Calculated properties

With HSE06 hybrid DFT, we obtain for Cd substituting for Al (CdAl) in 2H-AlN (lowest-energy structure taken separately for each charge) (remark: not checked against measurements) a defect level E(+1/0) − E_v, hydrostatic strain with ΔV/V₀ = -1.5% of 0.359 eV, a defect level E(+1/0) − E_v, hydrostatic strain with ΔV/V₀ = +1.5% of 0.370 eV, an ε(+1/0) − E_VBM at -2% biaxial (001) strain of 0.600 eV, an ε(+1/0) − E_VBM at +2% biaxial (001) strain of 0.151 eV, a thermodynamic transition level (+1/0) relative to the valence band maximum, uniaxial stress along [100] giving -1% strain, energetically preferred orientation of 0.445 eV and a thermodynamic transition level (+1/0) relative to the valence band maximum, uniaxial stress along [100] giving +1% strain, energetically preferred orientation of 0.361 eV.